compound	space group	case	theory	remark	highest phonon wavenumber at q = 0 (without LO–TO splitting) [cm⁻¹]
barium boride	Pm-3m, #221	biaxial ε∥ = +1.5%, (111) plane	AM05	without LO-TO splitting	1106
NaKI2	R-3m, #166	-	PET-MAD-S 1.6 (machine-learned potential)	without LO-TO splitting	152